{"compound": "GaHfIr2", "space_group": "P4/mmm", "method": "r²SCAN", "unscreened intraband plasma energy [eV]": 5.04, "lowest unscreened intraband plasma energy over electric-field directions [eV]": 2.81, "lowest plasmon energy [eV]": 18.08, "absorptance averaged over the solar spectrum in the opaque limit [%]": 48, "luminous transmittance of a 10 nm thick film [%]": 31, "bandwidth of hyperbolic dispersion [eV]": 0.69}
{"compound": "Au2CuMg2Sc2Zn", "space_group": "P-4m2", "method": "r²SCAN", "unscreened intraband plasma energy [eV]": 5.31, "lowest unscreened intraband plasma energy over electric-field directions [eV]": 5.22, "lowest plasmon energy [eV]": 12.61, "−ε′/ε″ (633 nm)": 0.87, "absorptance averaged over the solar spectrum in the opaque limit [%]": 34, "luminous transmittance of a 10 nm thick film [%]": 48}
{"compound": "Ga6SrZn2", "space_group": "P4/mmm", "method": "r²SCAN", "unscreened intraband plasma energy [eV]": 7.49, "lowest unscreened intraband plasma energy over electric-field directions [eV]": 3.59, "lowest plasmon energy [eV]": 12.84, "−ε′/ε″ (633 nm)": 0.37, "absorptance averaged over the solar spectrum in the opaque limit [%]": 23, "luminous transmittance of a 10 nm thick film [%]": 13}
{"compound": "B8Si2Y5", "space_group": "P4/mbm", "method": "r²SCAN", "unscreened intraband plasma energy [eV]": 2.65, "lowest unscreened intraband plasma energy over electric-field directions [eV]": 2.34, "lowest plasmon energy [eV]": 17.17, "absorptance averaged over the solar spectrum in the opaque limit [%]": 53, "luminous transmittance of a 10 nm thick film [%]": 33, "bandwidth of hyperbolic dispersion [eV]": 0.00}